Within RPBE, atomic N adsorbed on clean Pt(111) (adsorbate density 0.94 nm^-2) (remark: the same calculation in r2SCAN+rVV10 missed its lab check) is found to have an E_ad (negative values indicate attraction to the surface) of -4.50 eV and an E_ad referenced to 0.5 N₂ of 0.57 eV.

an isolated Ge⁰–Zr⁰ atom pair (most stable electronic state found within the spin-unrestricted approach) was studied in scalar-relativistic r2SCAN, where its ⟨S²⟩(R = 0.3 Å) equals 0.00, its ⟨S²⟩(R = 0.35 Å) equals 0.00, its ⟨S²⟩(R = 0.4 Å) equals 0.00, its ⟨S²⟩(R = 0.45 Å) equals 0.00, its ⟨S²⟩(R = 0.5 Å) equals 0.00 and its ⟨S²⟩(R = 0.6 Å) equals 2.01.

HCN adsorbed on Si/Ti-terminated Ti5Si3(0001) was studied in detailed balance with unit sticking on RPBE//rev-vdW-DF2 (remark: the same calculation in rev-vdW-DF2 missed its lab check on binding energies; its magnetic state may differ from rev-vdW-DF2's; the program warned about an electronic state), where its lg(k_des/s⁻¹) at T = 200 °C equals -16.5, its lg(k_des/s⁻¹) at T = 300 °C equals -10.6 and its lg(k_des/s⁻¹) at T = 400 °C equals -6.5.

Within PBEsol, the band of the bend of OH bonded to Si (2 modes per cell) at the reacting site after the step O-H* + Si(nPr)Cl3 → O-Si(nPr)Cl2* + HCl on α-cristobalite SiO2(101) with 4.9 single silanols per nm² (1.6 nm² cell) (remark: not checked against measurements; the product may have lower forms; less sure, as it couples to atoms that were held; rough, from few k-points) is found to have a per-cell infrared absorption intensity summed over x and y in the surface plane of 93 km/mol.

Within HISS, an Au interstitial defect in sapphire (aluminium oxide) (spin state with total moment 1 μB for defect charge 0 and 0 μB for defect charge -1) (remark: one charge is never the lowest (negative U); such values missed their lab check) is found to have a relaxation energy in charge state 0, from the equilibrium geometry of charge state -1 of 1.87 eV and a relaxation energy in charge state -1, from the equilibrium geometry of charge state 0 of 1.65 eV.

Within CCSD(T)//ωB97X-D3(BJ), the reaction BaF(g) → Ba(g) + F(g) (remark: not checked against measurements) is found to have a bond dissociation energy D_0 of 5.88 eV.

Within r2SCAN+rVV10, CoCp(CO)2 adsorbed on hydroxylated bixbyite Y2O3(111), with 3.1 bridging OH per nm² (non-dissociative adsorption, θ = 0.52 nm⁻²) (remark: not checked against measurements; a bond of the surface opens) is found to have an E_ad (negative values indicate attraction to the surface) of -1.75 eV.

Within r2SCAN + T-matrix and Boltzmann transport, As substituting for Al in B3 aluminium phosphide (neutral, defect concentration 1 × 10²⁰ cm⁻³) (remark: this method missed its lab check) is found to have a mean defect scattering rate of 1 THz phonons of 1.2 ns⁻¹, a mean defect scattering rate of 1.5 THz phonons of 8.2 ns⁻¹, a mean defect scattering rate of 2 THz phonons of 54 ns⁻¹, a mean defect scattering rate of 3 THz phonons of 250 ns⁻¹, a mean defect scattering rate of 4 THz phonons of 130 ns⁻¹ and a mean defect scattering rate of 6 THz phonons of 71 ns⁻¹.

Within HSE06-D3(BJ)//r2SCAN+rVV10, the reaction Ga(CH3COO)3* → Ga vacancy + Ga(CH3COO)3(g) at a top Ga atom (originally bonded to 3 F and 2 O) on fluorinated beta-Ga₂O₃(010), 11.6 F/nm² (surface unit cell of 1.37 nm²) (remark: not checked against measurements; a state may be metastable; the surface is metastable, as it has a lower form) is found to have an etch product desorption energy of 5.16 eV.

Within HSE06 (partly with r2SCAN force constants) + T-matrix and Boltzmann transport, C substituting for B in zinc-blende boron monophosphide (F-43m, cubic) (uncharged, spin magnetic moment 1 μ_B) (remark: the same calculation in r2SCAN missed its lab check; leaves out scattering by the defect's spin or reorientation; from a small supercell, whose images affect the defect strongly) is found to have a κ_ph (T = 300 K, n_def = 1 × 10¹⁷ cm⁻³) of 536 W/m-K, a lattice thermal conductivity at 300 K for a defect concentration of 1 × 10¹⁸ cm⁻³ of 535 W/m-K, a lattice thermal conductivity (LTC) with 1 × 10^19 defects/cm^3 at T = 300 K of 526 W/m-K, a lattice heat conductivity for 1 × 10²⁰ defects per cubic centimetre at 300 K of 456 W/m-K and a κ_lat(300 K) at a defect concentration of 1×10²¹ cm⁻³ of 247 W/m-K.

Within r2SCAN, a Zn atom (bonded to 5 O; 3.04 Å from the defect) at interstitial H (charge -1; as H on metal; nearest metals Ga at 1.6 Å, Zn at 1.7 Å, In at 2.9 Å, Zn at 3.0 Å and Zn at 3.5 Å) in amorphous-phase InGaZnO₄ (remark: such values missed their lab check; a learned potential made the glass; usually not the lowest form at this charge; includes a lasting rearrangement of the glass) is found to have a ⁶⁷Zn quadrupolar coupling constant C_Q of 20.0 MHz and a quadrupolar asymmetry parameter η_Q of 0.29.

Within r2SCAN + transition-state theory, V_O in a-In-Ga-O (In:Ga = 3:1) (180-atom model no. 3) (remark: a learned potential made the glass; not checked against measurements) is found to have a log D (base 10, D in cm²/s) at 200 °C with E_F pinned at the CBM and trapping in the 0 charge state of -14.9 and a log D (base 10, D in cm²/s) at 300 °C with E_F pinned at the CBM and trapping in the 0 charge state of -12.5.

Within G0W0 from r2SCAN + r2SCAN+rVV10 relaxation energies, Sn substituting for S in 3R-molybdenum(IV) sulfide (at the 3a Wyckoff position with 3 Mo nearest neighbours, average distance 2.40 Å) (remark: not converged with the cell's size; not checked against measurements) is found to have an E(2−/−) - E_VBM of 0.98 eV.

an isolated Al⁰–S⁰ atom pair (lowest electronic state obtained, classical binary collision, repulsive part of the potential only, energy in the centre-of-mass frame) was studied in scalar-relativistic Hartree-Fock (remark: not checked against measurements), where its cross section for momentum transfer at an energy of 100 eV equals 2.92 Å², its cross section for momentum transfer at an energy of 300 eV equals 1.52 Å², its cross section for momentum transfer at an energy of 1000 eV equals 0.700 Å² and its cross section for momentum transfer at an energy of 3000 eV equals 0.281 Å².

Within r2SCAN+rVV10, wz-AlN:Be,Sn with 12.5% Be and 12.5% Sn as percentages of all cation sites (cell and ions relaxed to zero stress, single Al₃₆Be₆Sn₆N₄₈ SQS cell) is found to have a volume per cation of 21.16 Å^3, a lattice constant ratio (c/a) of 1.601 and a mean wurtzite u value of 0.3814.

Within transition-state theory on optB88-vdW//r2SCAN+rVV10, the reaction [C5H14NSi]* + HfCl4 → Cl* + [C5H14NSi]HfCl3* at a full inhibitor layer of (dimethylamino)trimethylsilane (bound by SiMe3(NMe2) → SiC5H14N* + ½ H2; 1.9 per nm²) on bare Ru(0001) (1.57 nm² cell, gas at 10 Pa) (remark: not checked against measurements; the product can fall back, so it assumes a further step that takes 1 s; with estimated vibrations) is found to have a log10 of the net rate per site in s⁻¹ at 150 °C, ignoring competing reactions of -14.6, a log10 of the net rate per site in s⁻¹ at 250 °C, ignoring competing reactions of -14.3 and a log10 of the net rate per site in s⁻¹ at 350 °C, ignoring competing reactions of -14.1.

Within PBEsol, tantalum mononitride (P-6m2, hexagonal) (WC structure, sheared on (0001) along [1-100] with a constant superimposed hydrostatic tensile stress of 2 GPa, otherwise relaxed, stress and strain measured from the prestressed state) is found to have a true stress in shear at 1.4% strain of 3.49 GPa, a true stress in shear at 3.5% strain of 8.66 GPa, a true stress in shear at 7% strain of 16.8 GPa, a true stress in shear at 10.5% strain of 23.7 GPa, a true stress in shear at 12.2% strain of 26.1 GPa and a true stress in shear at 14% strain of 27.6 GPa.

Within r2SCAN ΔSCF, an O atom (neighbours Ga at 1.85 Å (which has 4 O), Zn at 1.90 Å (4 O), In at 2.22 Å (4 O), In at 2.32 Å (6 O); 3.49 Å from the defect) at an O vacancy holding one H (charge +1; as H on metal; the missing O was bonded to 1 In and 2 Ga; nearest metals In at 1.9 Å, Ga at 2.4 Å, Ga at 2.7 Å, Zn at 3.2 Å and Zn at 3.3 Å) in non-crystalline In–Ga–Zn oxide with [In]:[Ga]:[Zn] = 2:1:1 (remark: not checked against measurements; a learned potential made the glass; without the cell's charged background, about 0.2 eV higher per unit of positive charge) is found to have a XPS chemical shift ΔE_b of the O 1s level relative to its mean in the defect-free film of 0.01 eV.

Within binary-encounter-Bethe (BEB) theory on Hartree-Fock orbitals with an ωB97M-V threshold, gaseous RhH(CO)3 (name: tricarbonylhydridorhodium) (remark: not checked against measurements; Hartree-Fock's electronic state may differ from DFT's) is found to have a total electron impact ionisation cross-section at 70 eV of 12.9 Å², a total electron impact ionisation cross-section at 100 eV of 13.1 Å², a total electron impact ionisation cross-section at 200 eV of 11.2 Å², a total electron impact ionisation cross-section at 500 eV of 7.03 Å² and a total electron impact ionisation cross-section at 1000 eV of 4.38 Å².

a short-circuited Pt(001)/PbTiO₃(001)/Pt(001) capacitor with a tetragonal P4mm film (17 cation planes thick, ending in TiO2, fcc Pt strained to fit the film, abrupt single-domain model, with Hf in place of all the outermost cations at its top interface, polarized away from the top interface) was studied in RPBE on r2SCAN+rVV10 geometries (remark: not checked against measurements), where its change in electron barrier height at the top interface relative to the stoichiometric interface equals -0.21 eV.

The initial uptake of tricarbonyl(trimethylenemethane)ruthenium after the inhibitor (dimethylamino)trimethylsilane (100 Pa; a layer with a one-molecule gap in each cell wherever it stays) on uncovered Ru(0001) compared with hydroxyl-covered monoclinic ZrO₂(-111), bridging OH density 4.5 nm⁻² (precursor partial pressure 10 Pa) was studied in transition-state theory on optB88-vdW//r2SCAN+rVV10 (no better than guessing on published processes) (remark: r2SCAN+rVV10 missed its lab check on sticking probabilities; first steps on ideal surfaces, not a film's selectivity; the limits are for a further step that takes 1 s or no time; this approach missed its lab check on selectivity; uptake on Ru(0001) may be too high), where its lower bound on log10 of the ratio of uptake rates, Ru(0001) to ZrO₂, at 150 °C equals 9.0 and its upper limit of log10 of the uptake rate on Ru(0001) over that on ZrO₂ at 150 °C equals 15.6.

The reaction Si-H + HF → Si-F + H2 of one molecule with one Si-H bond in hydrogenated amorphous silicon (a-Si:H) containing 10% hydrogen (H₁₂Si₁₀₈ supercell) (attack on Si at one representative 1.5 Å bond, its nearest-neighbour distances being 1.50 Å to H and 2.35, 2.36 and 2.36 Å to Si, with the outgoing H attached to 1 Si) was studied in r2SCAN+rVV10 (remark: this method missed its lab check on reaction energies; a learned potential made the glass; some cells of the glass have a lower form), where its final-state energy relative to the free reactant molecule and pristine glass (by-product in the gas phase, negative if exoergic) equals -0.99 eV.

SnRhHf (P-62m, hexagonal) (r²SCAN geometry) was studied in LAK, where its average carrier speed at the Fermi level equals 5.22 ×10⁵ m/s.

the gas-phase dissociation IrH2F2 → IrHF2 + H was studied in PBE0-D3(BJ)//ωB97X-D3(BJ) (remark: not checked against measurements), where its bond dissociation energy D_0 equals 2.49 eV.